Si diffusion step via Si(1+)–O–Si(3+) (across 28, with Si–O–Si angle 150°) in Si(110)–SiO₂ interface model G strained by -3.0% by HSE06 (CP2K, on relaxed structures, arrangements: 3, test path: True) → diffusion barrier 1.40 eV